DFT results

Nb2ZrTi3N6 (P3m1), under an applied pressure of 12 GPa
functional: DFT-PBE
density of states within about 0.4 eV of the Fermi level: 0.419 states/eV per atom

Al2TeSe (P6_3mc)
functional: rev-vdW-DF2
calculated smallest direct gap: 1.201 eV

PbZnTi4C2 (P-6m2)
functional: DFT-PBE
volume: 15 Å³/atom

SnSi3O8 (Pmmm), biaxially strained by -1% in the (001) plane
functional: rigid-ion Morse (force field)
volume: 9 Å³/atom

MgCoF4 (Cmmm)
functional: DFT-PBEsol
lattice constant a: 6.567 Å
lattice constant b: 6.594 Å
lattice constant c: 3.126 Å
density: 3.907 g/cm³
mean distance to the nearest neighbour: 1.998 Å

ZnMgTe2 (P3m1)
functional: CHGNet 0.3.0 (machine-learned potential)
volume: 32 Å³/atom

PbTi2SnO6 (P4/mmm), at 3 GPa
functional: DFT-PBEsol
volume: 12 Å³/atom

Be2BiBr (P3m1)
functional: r²SCAN+D4
volume: 25 Å³/atom